Ti5MoCu2 (space group I4/mmm), V_Ti^{×} center (next to 2 Cu, 4 Mo and 8 Ti), 32-atom cell
functional: HSE06 hybrid DFT
mean density of states in a window of roughly ±0.4 eV centred on EF: 0.948 states/eV per atom

beta-TaNO, Pt_Ta center, 1 in 8
functional: N12
net spin magnetisation per cell: 1 μ_B
highest spin moment of any atom: 0.457 μ_B

pyrochlore Sc2Mn2O7, Y_Sc center, 1 in 8
functional: HSE06 hybrid DFT
computed max. energy gap near EF: 2.911 eV
computed energy gap between occupied and unoccupied states: 2.911 eV
net spin magnetisation per cell: 24 μ_B
highest spin moment of any atom: 2.791 μ_B

Ba2Pt4InSn (space group P-3m1), (10-10) facet, 8.0 Å film
functional: r2SCAN meta-GGA
work function Φ: 3.4 eV

Y3Pt2AgIn3 (space group P31m), V_In^{×} center, 27-atom cell, from the pure elements
functional: r2SCAN meta-GGA
formation enthalpy: 1.2 eV

Cu2CdGeSe2Te2 (space group Fmm2)
functional: GGA-PBEsol
mean density of states in a window of roughly ±0.4 eV centred on EF: 0.146 states/eV per atom
Voigt–Reuss–Hill shear modulus: 22.20 GPa
modulus of elasticity (Hill average): 59.18 GPa
VRH Poisson's ratio: 0.333

SrLaSi3 (space group Cmcm), (100) facet, 9.0 Å film
functional: PET-MAD-S 1.6 (machine-learned potential)
specific surface energy: 1.1 J/m^2

TiMo5Al2 (space group R-3m), V_Mo^{×} center (next to 4 Al, 9 Mo and 1 Ti), 32-atom cell, from the pure elements
functional: SOGGA11
remark: doubtful: it includes the strain energy of another functional's geometry
formation enthalpy: -0.4 eV

ordered SnSi1.5Ge1.5C (space group I-4m2), (100) facet, 7.5 Å film
functional: r2SCAN meta-GGA
mean density of states in a window of roughly ±0.2 eV centred on EF: 0.259 states/eV per atom

InB4Sb5 (space group Imm2), (100) surface, 7.5 Å film
functional: r2SCAN meta-GGA
average nearest-neighbor distance: 2.312 Å
separation of the film's two opposite outermost atomic planes: 6.575 Å
minimum atomic pair distance r_min: 2.232 Å

RuCo2Ni (space group R3m), (11-20) facet, 6.3 Å film
functional: PET-OMat-S (machine-learned potential)
specific surface energy: 2.4 J/m^2

Nb5S4 (space group I4/m)
functional: r2SCAN meta-GGA
ΔEf: -1.0 eV atom⁻¹

CaRh2Si2 (space group I4/mmm)
functional: GGA-PBEsol
volume per atom: 16 Å³/atom

Al2B4N5As (space group R3), Ge substituting for Al (site 2 of 2), 1 in 8
functional: optPBE-vdW
net spin magnetisation per cell: 0.999 μ_B
highest spin moment of any atom: 0.068 μ_B

Fe3Co2 (space group I4/mmm), Fe_Co^{×} center, 25-atom cell, Fe-rich
functional: SevenNet-l3i5 (machine-learned potential)
formation enthalpy: 0.1 eV

YCo2Si2 (space group I4/mmm), Fe_Co center, 10% Fe
functional: GGA-PBEsol
mean density of states in a window of roughly ±0.4 eV centred on EF: 0.582 states/eV per atom

HgZn3S4 (space group P-43m), In substituting for Hg, 1 in 4
functional: DFT-LDA
remark: doubtful: it includes the strain energy of another functional's geometry
substitutional energy: 0.3 eV

In2Ga4PAs5 (space group Cm), Pb_In center (next to 2 As and 2 P), 1 in 6
functional: HSE06 hybrid DFT
remark: doubtful: it includes the strain energy of another functional's geometry
substitutional energy: 1.8 eV

KReBr6 (space group R-3), Ru_Re center, 1 in 4
functional: r2SCAN+SOC
remark: doubtful
mean density of states in a window of roughly ±0.4 eV centred on EF: 0.440 states/eV per atom
net spin magnetisation per cell: 8.593 μ_B
highest spin moment of any atom: 1.928 μ_B

Ca4GaP (space group P4/mmm), neutral P interstitial, 24-atom cell, from the pure elements
functional: r2SCAN meta-GGA
formation enthalpy: -1.7 eV

Ta3MoSi2 (space group Fmm2), (110) surface, 4.3 Å film
functional: r2SCAN+SOC
remark: doubtful
work function Φ: 4.0 eV

Hf4ZnInN2 (space group P-6m2), Zn_In^{×} center, 32-atom cell
functional: r2SCAN meta-GGA
mean density of states in a window of roughly ±0.4 eV centred on EF: 0.314 states/eV per atom

Sc3In3Sb2Te4 (space group P-1)
functional: r2SCAN meta-GGA
mean density of states in a window of roughly ±0.4 eV centred on EF: 0.261 states/eV per atom

Na2Pb2S3 (space group C2/m)
functional: GGA-PBEsol
ΘD (elastic): 187.4 K

Co5Si3 (space group Cmmm)
functional: DFT-LDA
mean density of states in a window of roughly ±0.4 eV centred on EF: 0.662 states/eV per atom
highest spin moment of any atom: 0.000 μ_B

Hf2TiSiC4 (space group P3m1), Nb substituting for Ti, 1 in 4
functional: GGA-PBEsol
remark: doubtful
net spin magnetisation per cell: 0.216 μ_B
highest spin moment of any atom: 0.007 μ_B

Ba5Ga2Al3Sn (space group P-6m2), Cd_Ga center, 25% Cd
functional: r2SCAN meta-GGA
mean density of states in a window of roughly ±0.4 eV centred on EF: 0.368 states/eV per atom

Mg2Cd3S5 (space group R3m), neutral S vacancy (site 4 of 5), 30-atom cell, from the pure elements
functional: r2SCAN-L
remark: doubtful: it includes the strain energy of another functional's geometry
formation enthalpy: 3.1 eV

Hf2VC3 (space group I4/mmm), (110) surface, 9.0 Å film
functional: OFR2
work function Φ: 3.7 eV

KFeCl4 (space group P21/c)
functional: HSE06 hybrid DFT
ΔEf: -1.5 eV atom⁻¹

LiLa2FeO6 (space group R-3), Ra_La center, 1 in 8
functional: r2SCAN+rVV10
remark: not the ground state
net spin magnetisation per cell: 13 μ_B
highest spin moment of any atom: 2.415 μ_B

HfTiMoNi (space group P4mm), (110) facet, 6.7 Å film
functional: HISS+SOC
computed bandgap energy: 0.0 eV